Simulation summary

- CaCe3V4O16 [P-4m2]: DFT-HSE06 maximum magnitude of the atomic-sphere moment μ(Ce) 0.70 Bohr magnetons
- VNbEuSrO6 [P1]: DFT-HSE06 maximum magnitude of the atomic-sphere moment μ(Eu) 6.75 Bohr magnetons, maximum magnitude of the atomic-sphere moment μ(V) 1.49 Bohr magnetons
- CrBaKO4 [Pnma]: DFT-HSE06 maximum magnitude of the atomic-sphere moment μ(Cr) 0.77 Bohr magnetons
- CoNb2(P2O7)3 [P21/c]: DFT-HSE06 maximum magnitude of the atomic-sphere moment μ(Co) 2.65 Bohr magnetons
- Ni6OF11 [Amm2]: DFT-HSE06 maximum magnitude of the atomic-sphere moment μ(Ni) 1.82 Bohr magnetons, maximum magnitude of the atomic-sphere moment μ(O) 0.82 Bohr magnetons
- CrScKBr6 [C2/c]: DFT-HSE06 maximum magnitude of the atomic-sphere moment μ(Cr) 3.57 Bohr magnetons
- TaLaAsO [P4/nmm]: DFT-HSE06 maximum magnitude of the atomic-sphere moment μ(Ta) 0.11 Bohr magnetons
- MnZnAc2O6 [C2/m]: DFT-HSE06 maximum magnitude of the atomic-sphere moment μ(Mn) 2.63 Bohr magnetons
- Pa2NHTe2 [Ibam]: DFT-HSE06 maximum magnitude of the atomic-sphere moment μ(Pa) 0.75 Bohr magnetons
- AgCoS2O8 [P-1]: DFT-HSE06 maximum magnitude of the atomic-sphere moment μ(Co) 3.16 Bohr magnetons
- Sn2Ni9Ge [P4/mmm]: DFT-HSE06 maximum magnitude of the atomic-sphere moment μ(Ni) 0.79 Bohr magnetons
- Mn2Cs3Cl7 [I4/mmm]: DFT-HSE06 maximum magnitude of the atomic-sphere moment μ(Mn) 4.47 Bohr magnetons